Formula & Space group & Case & Functional & Result \\
\hline
InGaPAs & Pmm2 & biaxial ε$_{∥}$ = +1.6%, (001) plane & HSE06 hybrid DFT & first-shell In bond distance (max.) 2.617 Å; ε$_{⊥}$ (normal to the (001) plane) -1.505 % \\
orthorhombic Cu4InGaAl2S8 & Amm2 & +1% uniaxial strain along [100] & r2SCAN meta-GGA & first-shell In bond distance (max.) 2.469 Å; strain averaged over the two transverse directions -0.314 % \\
In4Te3 & Pnnm & - & r2SCAN meta-GGA & first-shell In bond distance (max.) 3.624 Å \\
InGa$_{3}$N$_{3}$Sb & Cm & biaxial ε$_{∥}$ = -2.4%, (001) plane & r2SCAN meta-GGA & first-shell In bond distance (max.) 2.515 Å; ε$_{⊥}$ (normal to the (001) plane) 2.776 % \\
In$_{6}$S$_{7}$ (hexaindium heptasulfide) & P2$_{1}$/m & [010] axis strained uniaxially by +0.8% & r2SCAN meta-GGA & first-shell In bond distance (max.) 3.104 Å; strain averaged over the two transverse directions -0.235 % \\